Computed values

crystal, space group, theory, result
MgTaPd2, P4/mmm, r2SCAN meta-GGA, imaginary part of the interband dielectric function at 3 eV 9.5; imaginary part of the interband dielectric function at 5 eV 8.5
AlGa3Mg3, C2/m, r2SCAN meta-GGA, imaginary part of the interband dielectric function at 0.5 eV 78; imaginary part of the interband dielectric function at 0.75 eV 57; imaginary part of the interband dielectric function at 1 eV 37; imaginary part of the interband dielectric function at 1.25 eV 33; imaginary part of the interband dielectric function at 1.5 eV 36; imaginary part of the interband dielectric function at 2 eV 38
B2 RhSc, -, r2SCAN meta-GGA, imaginary part of the interband dielectric function at 0.5 eV 90; imaginary part of the interband dielectric function at 0.75 eV 56; imaginary part of the interband dielectric function at 1 eV 38; imaginary part of the interband dielectric function at 1.25 eV 26; imaginary part of the interband dielectric function at 1.5 eV 17; imaginary part of the interband dielectric function at 2 eV 9.9
Sn2Rh2La, P4/nmm, r2SCAN meta-GGA, imaginary part of the interband dielectric function at 3 eV 8.4; imaginary part of the interband dielectric function at 5 eV 7.3
ZnCuBaSi2, I-4m2, r2SCAN meta-GGA, imaginary part of the interband dielectric function at 3 eV 16; imaginary part of the interband dielectric function at 5 eV 8.3
LaPd4Sb2, P42/mnm, r2SCAN meta-GGA, imaginary part of the interband dielectric function at 0.5 eV 58; imaginary part of the interband dielectric function at 0.75 eV 37; imaginary part of the interband dielectric function at 1 eV 31; imaginary part of the interband dielectric function at 1.25 eV 24; imaginary part of the interband dielectric function at 1.5 eV 21; imaginary part of the interband dielectric function at 2 eV 15
Hg4Ni, Im-3m, r2SCAN meta-GGA, imaginary part of the interband dielectric function at 3 eV 13; imaginary part of the interband dielectric function at 5 eV 3.6
Ag2EuSrS2F2, P4mm, r2SCAN meta-GGA, imaginary part of the interband dielectric function at 3 eV 1.1; imaginary part of the interband dielectric function at 5 eV 4.5
Rh5Fe4Cr, P4/mmm, r2SCAN meta-GGA, imaginary part of the interband dielectric function at 3 eV 23; imaginary part of the interband dielectric function at 5 eV 7.3
Ti2IrAl3, P63/mmc, r2SCAN meta-GGA, imaginary part of the interband dielectric function at 3 eV 12; imaginary part of the interband dielectric function at 5 eV 9.9
PaHTeBr, R3m, r2SCAN+rVV10, imaginary part of the interband dielectric function at 3 eV 5.9; imaginary part of the interband dielectric function at 5 eV 6.6
Cu3Mn4ThO12, Im-3, r2SCAN+U, imaginary part of the interband dielectric function at 0.5 eV 5.6; imaginary part of the interband dielectric function at 0.75 eV 4.3; imaginary part of the interband dielectric function at 1 eV 4.7; imaginary part of the interband dielectric function at 1.25 eV 2.8; imaginary part of the interband dielectric function at 1.5 eV 3.0; imaginary part of the interband dielectric function at 2 eV 2.8